DFT results

SnPtS2Se2 (space group Pm), +1.2% uniaxial strain along [010]
functional: PBE+D3(BJ)
largest S–ligand distance in the first coordination shell: 2.614 Å
strain averaged over the two transverse directions: -0.618 %

monoclinic ordered SbSBr<sub>0.25</sub>I<sub>0.75</sub> (space group #6), +1% uniaxial strain parallel to [001]
functional: PBE+D3(BJ)
largest S–ligand distance in the first coordination shell: 2.686 Å
strain averaged over the two transverse directions: -0.228 %

orthorhombic HfP<sub>2</sub>S<sub>6</sub> (space group #43), +1% (001) biaxial strain
functional: r2SCAN
largest S–ligand distance in the first coordination shell: 2.032 Å
lattice strain Δd/d<sub>0</sub> of the (001) planes: -0.378 %

orthorhombic BaZnOS (space group #63), +2.4% (100) biaxial strain
functional: PBEsol
largest S–ligand distance in the first coordination shell: 2.306 Å
lattice strain Δd/d<sub>0</sub> of the (100) planes: -1.338 %